## amorphous InGaZnO4 (cooled at 3 K/ps), Zn atom (bonded to 4 O; 3.74 Å from the defect) at an O vacancy (charge 0; the missing O was bonded to 1 In, 1 Ga and 2 Zn; nearest metals Ga at 1.6 Å, Zn at 1.9 Å, Zn at 2.5 Å, In at 2.5 Å and Ga at 3.5 Å)
r2SCAN results
remark: such values missed their lab check; a learned potential made the glass
⁶⁷Zn quadrupole coupling constant (C_Q): 26.9 MHz
electric field gradient asymmetry parameter: 0.78

## a-InGaZnO (In:Ga:Zn = 1:1:4), Zn atom (bonded to 4 O; 3.66 Å from the defect) at an O vacancy (charge 0; the missing O was bonded to 4 Zn; nearest metals Zn at 1.5 Å, Zn at 1.8 Å, Zn at 1.9 Å, Zn at 3.2 Å and Zn at 3.3 Å)
LAK on r²SCAN geometries results
remark: such values missed their lab check; a learned potential made the glass
⁶⁷Zn quadrupole coupling constant (C_Q): 11.0 MHz

## a-InGaZnO (In:Ga:Zn = 1:3:2), Zn atom (bonded to 4 O and 1 H; to 4 O without the defect; 1.84 Å from the defect) at an O vacancy holding one H (charge +1; as H on metal; the missing O was bonded to 2 Ga and 1 Zn; nearest metals Ga at 1.7 Å, Zn at 1.9 Å, Ga at 2.1 Å, Ga at 2.9 Å and In at 3.5 Å)
r2SCAN results
remark: such values missed their lab check; a learned potential made the glass
⁶⁷Zn quadrupole coupling constant (C_Q): 15.5 MHz
electric field gradient asymmetry parameter: 0.58

## amorphous In-Ga-Zn oxide (In:Ga:Zn = 3:1:2), Zn atom (bonded to 4 O and 1 H; to 4 O without the defect; 1.82 Å from the defect) at interstitial H (charge -1; as H on metal; nearest metals In at 1.8 Å, Zn at 1.8 Å, In at 2.8 Å, Zn at 2.8 Å and Zn at 3.0 Å)
HSE06 on r²SCAN geometries results
remark: such values missed their lab check; a learned potential made the glass; usually not the lowest form at this charge; includes a lasting rearrangement of the glass
⁶⁷Zn quadrupole coupling constant (C_Q): -24.6 MHz

## a-InGaZnO (In:Ga:Zn = 4:1:1), Zn atom (bonded to 4 O; 2.60 Å from the defect) at interstitial H (charge -1; as a hydroxyl; nearest metals In at 2.4 Å, Zn at 2.6 Å, In at 2.8 Å, In at 2.8 Å and In at 3.1 Å)
r2SCAN results
remark: such values missed their lab check; a learned potential made the glass; metals trap two of the electrons, and in HSE06 such forms are almost never as stable as charge +1; includes a lasting rearrangement of the glass
⁶⁷Zn quadrupole coupling constant (C_Q): 28.7 MHz
electric field gradient asymmetry parameter: 0.78

## amorphous In-Ga-Zn oxide (In:Ga:Zn = 2:1:1), Zn atom (bonded to 4 O; 2.69 Å from the defect) at interstitial H (charge -1; as a hydroxyl; nearest metals In at 2.5 Å, Zn at 2.5 Å, In at 2.6 Å, In at 2.6 Å and Zn at 2.7 Å)
HSE06 on r²SCAN geometries results
remark: such values missed their lab check; a learned potential made the glass; metals trap two of the electrons, and in HSE06 such forms are almost never as stable as charge +1
⁶⁷Zn quadrupole coupling constant (C_Q): 34.4 MHz

## a-InGaZnO (In:Ga:Zn = 2:1:2), Zn atom (bonded to 4 O at 1.94 to 2.04 Å), quenched, defect-free, sample ID 4
r²SCAN with semicore states results
remark: such values missed their lab check; a learned potential made the glass
⁶⁷Zn quadrupole coupling constant (C_Q): -17.6 MHz

## a-InGaZnO (In:Ga:Zn = 5:1:3), Zn atom (bonded to 4 O at 1.95 to 2.05 Å), quenched, defect-free, sample ID 1
LAK on r²SCAN geometries results
remark: such values missed their lab check; a learned potential made the glass
⁶⁷Zn quadrupole coupling constant (C_Q): 17.6 MHz

## amorphous In-Zn-O with In:Zn = 1:3, Zn atom (neighbours O at 1.94, 1.98 and 2.01 Å; H at 1.64 Å; nearest metal Zn at 2.90 Å; 1.64 Å from the defect) at an O vacancy holding one H (charge +1; as H on metal; the missing O was bonded to 2 In and 1 Zn; nearest metals Zn at 1.8 Å, In at 2.1 Å, Zn at 2.7 Å, In at 2.7 Å and Zn at 2.9 Å)
LAK on r²SCAN geometries results
remark: such values missed their lab check; a learned potential made the glass; includes a lasting rearrangement of the glass; the sign means little, as η is near 1
⁶⁷Zn quadrupole coupling constant (C_Q): 13.6 MHz
electric field gradient asymmetry parameter: 0.92

## amorphous In-Ga-Zn oxide (In:Ga:Zn = 4:2:3), Zn atom (bonded to 4 O; 2.92 Å from the defect) at an O vacancy holding one H (charge -1; as H on metal; the missing O was bonded to 3 In and 1 Zn; nearest metals In at 1.9 Å, In at 2.2 Å, In at 2.2 Å, In at 2.4 Å and Zn at 2.9 Å)
LAK on r²SCAN geometries results
remark: such values missed their lab check; a learned potential made the glass; it may ionize in a larger cell; metals trap two of the electrons, and in HSE06 such forms are almost never as stable as charge +1
⁶⁷Zn quadrupole coupling constant (C_Q): 18.0 MHz

## amorphous In-Zn-O with In:Zn = 1:5, Zn atom (bonded to 4 O; 2.82 Å from the defect) at an O vacancy (charge 0; the missing O was bonded to 4 Zn; nearest metals Zn at 1.7 Å, Zn at 1.9 Å, Zn at 2.1 Å, Zn at 2.8 Å and Zn at 2.9 Å)
HSE06 on r²SCAN geometries results
remark: such values missed their lab check; a learned potential made the glass; it may ionize in a larger cell
⁶⁷Zn quadrupole coupling constant (C_Q): 32.3 MHz

## amorphous Ga-Zn-O with Ga:Zn = 1:1, Zn atom (bonded to 4 O; 3.83 Å from the defect) at an O vacancy (charge 0; the missing O was bonded to 2 Ga and 2 Zn; nearest metals Ga at 1.4 Å, Ga at 1.6 Å, Zn at 2.3 Å, Zn at 2.8 Å and Zn at 2.9 Å)
LAK on r²SCAN geometries results
remark: such values missed their lab check; a learned potential made the glass
⁶⁷Zn quadrupole coupling constant (C_Q): -17.5 MHz

## a-InGaZnO (In:Ga:Zn = 1:3:6), Zn atom (bonded to 4 O at 1.92 to 2.00 Å), quenched, defect-free, sample ID 4
r²SCAN with semicore states results
remark: such values missed their lab check; a learned potential made the glass
⁶⁷Zn quadrupole coupling constant (C_Q): 13.6 MHz

## amorphous In-Zn-O with In:Zn = 1:1, Zn atom (bonded to 4 O; 3.98 Å from the defect) at an O vacancy (charge +2; the missing O was bonded to 1 In and 3 Zn; nearest metals Zn at 2.0 Å, Zn at 2.2 Å, Zn at 2.5 Å, In at 2.6 Å and Zn at 3.4 Å)
LAK on r²SCAN geometries results
remark: such values missed their lab check; a learned potential made the glass
⁶⁷Zn quadrupole coupling constant (C_Q): 43.1 MHz

## a-InGaZnO (In:Ga:Zn = 5:1:6), Zn atom (bonded to 4 O at 1.89 to 2.00 Å), quenched, defect-free, sample ID 4
r2SCAN results
remark: such values missed their lab check; a learned potential made the glass
⁶⁷Zn quadrupole coupling constant (C_Q): -13.7 MHz
electric field gradient asymmetry parameter: 0.64

## amorphous Ga-Zn oxide (Ga:Zn = 1:5), Zn atom (bonded to 4 O; 3.45 Å from the defect) at an O vacancy holding two H (charge 0; as two H on metals; the missing O was bonded to 4 Zn; nearest metals Zn at 1.7 Å, Zn at 1.8 Å, Zn at 2.8 Å, Zn at 2.9 Å and Zn at 3.7 Å)
HSE06 on r²SCAN geometries results
remark: such values missed their lab check; a learned potential made the glass; the sign means little, as η is near 1
⁶⁷Zn quadrupole coupling constant (C_Q): -6.9 MHz